Simulation summary

DFT-HSE06 predicts that F3KLi2 (I4/mmm) has a frequency of the lowest Γ-point optical mode (negative values denote imaginary frequencies) of 93.48 cm-1. DFT-PBEsol predicts that Al2F6Pd (Fm-3m) (remark: doubtful: two programs disagree under PBEsol) has a frequency of the lowest Γ-point optical mode (negative values denote imaginary frequencies) of -98.10 cm-1. DFT-r2SCAN predicts that ordered Sn0.125Ge0.125Si0.75 (Pmm2) ([010], [001] shear strain component = +1.5%) has a frequency of the lowest Γ-point optical mode (negative values denote imaginary frequencies) of 77.32 cm-1. DFT-PBEsol predicts that A15 GaV3 (Pm-3n) (under biaxial strain of +3% in the (001) plane, other dimensions fixed) has a frequency of the lowest Γ-point optical mode (negative values denote imaginary frequencies) of 35.41 cm-1. rVV10 predicts that delta-GaSe (P63mc) (+1% uniaxial strain along [11-20]) has a frequency of the lowest Γ-point optical mode (negative values denote imaginary frequencies) of 12.04 cm-1. DFT-r2SCAN gives CoCsS2 (Immm) (uniaxially strained by -2.4% along [001]) a frequency of the lowest Γ-point optical mode (negative values denote imaginary frequencies) of 20.31 cm-1. DFT-PBEsol predicts that Cs3PO2S2 (Imm2) has a frequency of the lowest Γ-point optical mode (negative values denote imaginary frequencies) of -49.32 cm-1, an ε_∞ (isotropic average) of 3.207 and a n_avg (long-wavelength limit, mean over directions) of 1.791. PET-OMat-S (machine-learned potential) predicts that Na3O4V (P-43m) has a frequency of the lowest Γ-point optical mode (negative values denote imaginary frequencies) of 141.8 cm-1, a mean phonon thermal conductivity κ_ph at a temperature of 300 K of 5.993 W/(m K) and a κ_l,avg (300 K, no isotope scattering) of 6.004 W/(m K). PET-MAD-S 1.6 (machine-learned potential) gives Ca2S5Zn3 (R3m) a frequency of the lowest Γ-point optical mode (negative values denote imaginary frequencies) of -25.04 cm-1. rVV10 gives STeW (R3m) (under biaxial strain of +2% in the (0001) plane, other dimensions fixed) a frequency of the lowest Γ-point optical mode (negative values denote imaginary frequencies) of 18.36 cm-1. DFT-r2SCAN predicts that PbS3Sr2 (P-3m1) has a frequency of the lowest Γ-point optical mode (negative values denote imaginary frequencies) of 43.35 cm-1 and a lattice thermal conductivity perpendicular to the c axis at 300 K of 1.993 W/(m K). DFT-PBEsol predicts that CuRu (P4mm) has a frequency of the lowest Γ-point optical mode (negative values denote imaginary frequencies) of 89.68 cm-1, a phonon-limited basal-plane resistivity at 300 K of 16.14 micro-ohm cm, a 300 K lattice-scattering resistivity along c of 60.98 micro-ohm cm, a λ_ep of 0.870 and an electron mean free path at 300 K of 4.085 nm.